| formula | space group | case | experimental value | theory | remark | result |
|---|---|---|---|---|---|---|
| La3CuSiSe7 | P63, No. 173 | - | - | r2SCAN | - | heat of formation -1.70 eV per atom |
| Sn4SbP2 | R-3m, No. 166 | (10-11) face, t_film = 10.5 Å | - | HSE06 | - | density of states within about 0.2 eV of the Fermi energy 0.336 states/eV per atom |
| wolframite-type ScTaO4 | P2/c, No. 13 | (110) face, t_film = 3.7 Å | - | HSE03 | - | ionization potential 7.78 eV |
| V2MoMn | Fm-3m, No. 225 | (110) face, t_film = 10.4 Å | - | PBEsol | - | work function 4.70 eV |
| Ba2Ag4Ga3Al | C222 | neutral Ag vacancy (site 1 of 3), 30-atom cell, from the pure elements | - | HSE06 | doubtful: it includes the strain energy of another functional's geometry | E_form 0.71 eV |
| MnIr4 | I4/m | (110) surface, 4.2 Å film | - | PBEsol | not the ground state | γ_surf 3.54 J/m2 |
| ZrPt2S2Se4 | Cm, No. 8 | 2D sheet, 1 layer thick | - | rVV10 | - | conduction-band effective mass 0.71 m₀ |
| AmP | Fm-3m | - | - | PBEsol | doubtful | density of states within about 0.2 eV of the Fermi energy 1.584 states/eV per atom |
| WMn4Ru | F-43m | Hf substituting for W, 1 in 4 | - | PBEsol | doubtful: the average over energy may be far from the value at the Fermi level itself, and can even change the other way | density of states within about 0.4 eV of the Fermi energy 1.170 states/eV per atom |
| In4AsSb3 | Pmm2 | neutral As vacancy, 32-atom cell | - | r2SCAN | - | mean radial shift ⟨Δr⟩ of the defect's first neighbours (negative if inward) -0.342 Å; largest displacement of a host atom 0.628 Å |
| HfSeH2 | R-3m, No. 166 | - | - | r2SCAN+D3(BJ) | - | heat of formation -0.87 eV per atom |
| Fe3Pd13 | Amm2, No. 38 | Ag-for-Pd substitution (site 3 of 7), 1 of 26 replaced | - | PBEsol | - | substitution energy 0.20 eV |
| LaAu2AgAl2 | P-3m1, No. 164 | - | - | r2SCAN | - | a 4.433 Å; c-axis lattice parameter 7.240 Å |
| In3Ga2Al3As8 | Cm, No. 8 | Cd-for-Ga substitution (site 1 of 2), 1 of 6 replaced | - | OFR2 | - | calculated max. energy gap near EF 0.396 eV; calculated highest occupied to lowest unoccupied eigenvalue gap 0.000 eV |
| Y4Zr3O12 | R-3 | (10-11) surface, 9.6 Å film | - | HSE06 | - | electron affinity χ 1.24 eV |
| CdHg5Se2Te4 | Cm, No. 8 | neutral Te vacancy (site 1 of 4), 36-site supercell | - | HSE06 | - | calculated max. energy gap near EF 0.657 eV; calculated highest occupied to lowest unoccupied eigenvalue gap 0.657 eV |
| Sc2Co2Si | C2/c | (100) surface, 12.7 Å film | - | LDA | - | density of states within about 0.2 eV of the Fermi energy 0.935 states/eV per atom |
| Hf3Ge2 | P4/mbm, No. 127 | Pt-for-Ge substitution, 1 of 12 replaced | - | r2SCAN | - | substitution energy 0.04 eV |
| Al7P3As4 | R3m, No. 160 | Si-for-Al substitution (site 2 of 7), 1 of 21 replaced | - | PBEsol | - | substitution energy 1.75 eV |
| Cr2InCl6 | P-31m, No. 162 | - | - | r2SCAN | - | heat of formation -1.33 eV per atom |
| InGa6P3Sb4 | Cm, No. 8 | - | - | M08-SO | doubtful | calculated max. energy gap near EF 1.409 eV; calculated highest occupied to lowest unoccupied eigenvalue gap 1.409 eV |
| Nb10Si7 | P-31m, No. 162 | Ga-for-Si substitution (6-fold site), 1 of 14 replaced | - | HISS | - | density of states within about 0.4 eV of the Fermi energy 0.364 states/eV per atom |
| FeSbSe | P21/c, No. 14 | (100) face, t_film = 11.3 Å | - | rev-vdW-DF2 | doubtful: it includes the strain energy of another functional's geometry | γ_surf 1.20 J/m2 |
| GaAs | P42/mnm, No. 136 | Bi-for-As substitution, 1 of 16 replaced | undoped GaAs (F-43m): band gap 1.42 eV (300 K) | LMBJ | - | calculated max. energy gap near EF 1.226 eV; calculated highest occupied to lowest unoccupied eigenvalue gap 1.226 eV |
| Fe6AlGaB | P-6 | - | - | PBEsol | - | V/N 11.0 A^3/atom |
| SrLaAu3 | Cmcm | (001) surface, 4.6 Å film | - | HSE06 | - | calculated band-gap energy 0.00 eV |
| MnBiS2Br | C2/m, No. 12 | (100) face, t_film = 18.7 Å | - | HSE06 | not the ground state | electron affinity χ 3.73 eV |
| Ti5Au2Al | I4/mmm, No. 139 | (100) face, t_film = 6.0 Å | - | HSEsol | - | work function 4.14 eV |
| AuCu2SiS4 | I-42m, No. 121 | neutral Si antisite on the S site, 32-site supercell | - | r2SCAN | - | mean radial shift ⟨Δr⟩ of the defect's first neighbours (negative if inward) 0.058 Å; largest displacement of a host atom 0.231 Å |
| Y4AuCu2Zn | R-3m, No. 166 | (10-10) face, t_film = 5.7 Å | - | PBEsol | - | density of states within about 0.2 eV of the Fermi energy 0.832 states/eV per atom |
| ZrSnS3Se | Pmn21, No. 31 | 2D sheet, 5L | - | LDA | doubtful | electron affinity χ 6.39 eV |
| Sr2Au3AgAl4 | C222, No. 21 | Ga-for-Al substitution (site 3 of 3), 1 of 12 replaced | - | HSE06 | - | substitution energy -0.05 eV |